{"compound": "MoTa₅W₂", "space_group": "#123", "method": "RPA@r2SCAN", "ΔH_mix relative to WMo₃ (Fm-3m) and WTa₃ (Fm-3m) [meV per atom]": -40.46}